{"formula": "4H-SiC", "sg": "P6₃mc", "case": "K interstitial (Kᵢ)", "xc": "DD-RSH-CAM", "distance from the K atom to its nearest neighbour, C (charge +1) [Å]": 2.18}
{"formula": "cubic diamond (C)", "case": "substitutional K dopant (K_C)", "xc": "DD-RSH-CAM", "distance from the K atom to its nearest neighbour, C (charge +1) [Å]": 1.83, "displacement of the K atom from the lattice site (charge +1) [Å]": 0.40, "distance from the K atom to its nearest neighbour, C (charge 0) [Å]": 1.76, "displacement of the K atom from the lattice site (charge 0) [Å]": 0.56, "distance from the K atom to its nearest neighbour, C (charge -1) [Å]": 1.95, "displacement of the K atom from the lattice site (charge -1) [Å]": 0.28}